Simulation summary

Task: estimate the WC result for a (0001) film of VSn2 (about 7 Å thick, with Ge for the outermost Sn).
Answer: magnetization M 0.71 Bohr magnetons per atom

Q: What does DFT-r2SCAN give for hexagonal cerium bromide in P6₃/m, No. 176 (remark: doubtful: the cell isn't fully relaxed)?
A: The magnetization M is 0.25 Bohr magnetons per atom.

Task: estimate the DFT-PBEsol result for tetragonal Zr₂FeIn(110) surface in P4/mmm, No. 123 (thickness t = 6.7 Å) (remark: doubtful).
Answer: magnetization M 0.05 Bohr magnetons per atom

Q: What does DFT-PBEsol give for tetragonal Ti₃Co₂Cu in P4/mmm, No. 123?
A: The magnetization M is 0.00 Bohr magnetons per atom.

Task: estimate the BLYP result for monoclinic Co₃AgCu₂ in Pm, No. 6.
Answer: magnetization M 0.81 Bohr magnetons per atom

Task: estimate the DFT-r2SCAN result for monoclinic Y₂Cr₂CSi₂(100) surface in C2/m, No. 12 (thickness t = 8.5 Å).
Answer: magnetization M 0.74 Bohr magnetons per atom

Q: What does DFT-PBEsol give for orthorhombic CoPd₃PtNi₄ in Fmm2, No. 42?
A: The magnetization M is 0.69 Bohr magnetons per atom.

Q: What does DFT-r2SCAN give for monoclinic Hf₃TiBr₁₀I₂ in Cm, No. 8?
A: The magnetization M is 0.12 Bohr magnetons per atom.

Q: What does DFT-HSE06 give for a sheet of monoclinic FeNb₂S₆ in C2/m, No. 12 (1 layer thick) (remark: doubtful: the cells may be in different spin or electronic states, so their differences needn't come from the stated change)?
A: The magnetization M is 0.24 Bohr magnetons per atom.

Q: What does DFT-r2SCAN give for tetragonal CrRh(110) surface in P4/mmm, No. 123 (thickness t = 9.2 Å)?
A: The magnetization M is 1.66 Bohr magnetons per atom.

Q: What does DFT (LDA) give for rhombohedral Fe₃Ga₂(112̄0) surface in R3̄m, No. 166 (thickness t = 8.1 Å)?
A: The magnetization M is 1.24 Bohr magnetons per atom.

Q: What does PBEsol+U give for monoclinic BaMnAs₂O₈(100) surface in C2/m, No. 12 (thickness t = 8.1 Å) (remark: not the ground state)?
A: The magnetization M is 0.09 Bohr magnetons per atom.

Task: estimate the BEEF-vdW result for tetragonal Cs₄CrTe₄(110) surface in I4̄2m, No. 121 (thickness t = 10.6 Å).
Answer: magnetization M 0.22 Bohr magnetons per atom

Q: What does HISS give for the (110) surface of MgNbCo2 in Fm-3m (10.6 Å film)?
A: The magnetization M is 0.51 Bohr magnetons per atom.

Task: estimate the BLYP+U result for orthorhombic chromium diarsenide(010) surface in Cmc2₁, No. 36 (thickness t = 5.7 Å).
Answer: magnetization M 1.06 Bohr magnetons per atom

Task: estimate the HISS result for orthorhombic KY₂MnO₅ in Immm, No. 71.
Answer: magnetization M 0.44 Bohr magnetons per atom